HSE run on Pb5CdS6 (C2/m), (100) surface, 10.1 Å film finished: average nearest-neighbor distance = 2.653 angstrom, film thickness t from the outermost nuclear positions = 10.43 angstrom, closest atom–atom distance = 2.480 angstrom
r²SCAN run on IrGa2(10-10) surface (P-62m, No. 189), 18.4 Å thick finished: average nearest-neighbor distance = 2.550 angstrom, film thickness t from the outermost nuclear positions = 16.82 angstrom, closest atom–atom distance = 2.479 angstrom
GGA-PBEsol run on Hf2Co6B, (111) film, ~9 Å thick, indexed on the ordered crystal's axes, outermost Co replaced by Fe finished: average nearest-neighbor distance = 2.099 angstrom, geometric thickness (center to center of the outermost atoms) = 6.594 angstrom, minimum distance d_min from a substitution site to any atom in the rest of the slab = 1.982 angstrom
r²SCAN run on Pd8Au2Te(110) surface (C2/m, No. 12), 11.6 Å thick finished: average nearest-neighbor distance = 2.718 angstrom, film thickness t from the outermost nuclear positions = 11.14 angstrom, closest atom–atom distance = 2.587 angstrom